Calculated properties

At the HSE level, the complex formed by a nitrogen atom occupying an oxygen lattice site and the hydrogen interstitial in rhombohedral perovskite LaAlO₃ (energetically preferred configuration in each charge state) (remark: rough, as the host's stress is far from linear; not checked against measurements) shows a relaxation volume (charge 0) of 5.2 Å³, a slope of the formation energy with tensile biaxial strain in the (001) plane (charge 0) of -96 meV/%, a slope of the formation energy with tensile strain under uniaxial stress along [100] (charge 0, minimum over orientations) of -69 meV/% and a slope of the formation energy with tensile strain under uniaxial stress along [100] (charge 0, maximum over orientations) of 39 meV/%. At the LAK on r2SCAN geometries level, an O atom (neighbours Zn at 2.00 Å (which has 4 O), Zn at 2.02 Å (4 O), In at 2.20 Å (5 O), Zn at 2.20 Å (5 O); 3.04 Å from the defect) at an O vacancy holding one H (charge 0; as H on metal; the missing O was bonded to 1 In and 3 Zn; nearest metals Zn at 1.6 Å, In at 2.1 Å, Zn at 2.1 Å, Zn at 2.1 Å and Zn at 3.1 Å) in In-Zn-O in the amorphous phase (In:Zn at. ratio 1:3) (remark: not checked against measurements; a learned potential made the glass; it may ionize in a larger cell; this form is never the stable one in HSE06) shows an isotropic ¹⁷O hyperfine coupling of -51.8 MHz, a principal ¹⁷O hyperfine value (smallest in size) of -40.4 MHz, a principal ¹⁷O hyperfine value (middle in size) of -40.8 MHz and a principal ¹⁷O hyperfine value (largest in size) of -74.4 MHz. According to r2SCAN ΔSCF, C on As's site next to Sn on Ga's site in zinc-blende GaAs (F-43m) (charge 0, atom: As with 3 Ga at 2.46 to 2.48 Å and 1 Sn at 2.64 Å, 2.6 Å from the defect) (remark: such values missed their lab check; one k-point can split like atoms by about 0.3 eV) has a core-level As 3d binding-energy shift (relative to the perfect crystal) of 0.17 eV, an initial-state part of the As 3d shift (relative to the perfect crystal) of 0.22 eV and a final-state (screening) part of the As 3d shift (relative to the perfect crystal) of -0.05 eV. According to PBE0-D3(BJ)//ωB97X-D3(BJ), the gas-phase oxidative addition IrCl(CO)2 + CH4 → IrH(CH3)Cl(CO)2 (remark: the same calculation in ωB97M-V missed its lab check on transition metals' reaction enthalpies) has a reaction enthalpy at 298 K of 0.7 kJ/mol. According to LAK ΔSCF on r2SCAN geometries, a Zn atom (with a share of the trapped electrons; neighbours O at 2.01, 2.04 and 2.05 Å; nearest metal Ga at 2.46 Å; 1.75 Å from the defect) at an O vacancy holding one H (charge -1; as H on metal; the missing O was bonded to 1 Ga and 3 Zn; nearest metals Ga at 1.6 Å, Zn at 1.7 Å, Zn at 2.1 Å, Zn at 2.2 Å and Zn at 3.0 Å) in Ga-Zn-O in the amorphous phase (Ga:Zn at. ratio 1:5) (remark: not checked against measurements; a learned potential made the glass; it may ionize in a larger cell; metals trap two of the electrons, and in HSE06 such forms are almost never as stable as charge +1; without the cell's charged background, about 0.2 eV higher per unit of positive charge) has a core-level Zn 2p binding-energy shift (relative to its element's mean in the defect-free film) of -0.42 eV. According to PBEsol ΔSCF on HSE06 geometries, a Hf atom (bonded to 5 O at 1.89 to 2.20 Å; 2.8 Å into the amorphous HfO2 from the SiO2/HfO2 interface nearest the channel's lower face) in a stack of Si₀.₅Ge₀.₅(001) channel strained to Si with HfO₂/SiO₂ as gate dielectric (remark: atoms' shifts narrowly missed their lab check; one small model of the interface; the alloy is an ordered stand-in; a final state kept from drawing electrons into an empty level; the frozen core made Hf's shifts 21% too large in test molecules) has a core-level Hf 4f binding-energy shift (relative to the mean line inside the amorphous HfO2) of -0.06 eV, an initial-state part of the Hf 4f shift (relative to the mean line inside the amorphous HfO2) of -0.18 eV and a final-state (screening) part of the Hf 4f shift (relative to the mean line inside the amorphous HfO2) of 0.12 eV. According to RPBE//rev-vdW-DF2, the reaction AlH(CH3)2* → AlH(CH3)* + CH3* on Al-terminated RuAl(100) precovered with 1.9 tmm per nm² (1.07 nm² cell, tmm: trimethylenemethane) has an activation barrier from the adsorbed reactant of 1.07 eV, a reverse activation barrier from the separately adsorbed products of 0.72 eV, an energy of the transition state relative to the gas-phase reactant of 0.05 eV and an energy of the transition state less that on the clean surface, both relative to the gas of 0.65 eV. At the rev-vdW-DF2 level, the band of the O-H stretch of OH bonded to Ga (one mode per cell) at the reacting site before the step O-SiH2(NEt2)* + H2O → O-SiH2(OH)* + HNEt2 (earlier: SiH2(NEt2)2 binds at O-H and loses NEt2 as HNEt2) on OH-terminated amorphous InGaZnO₄ (6.9 OH nm⁻²) (cell area 1.2 nm²) (remark: one small patch, and a learned potential made the glass) shows a mean length of the stretching bonds of 0.974 Å.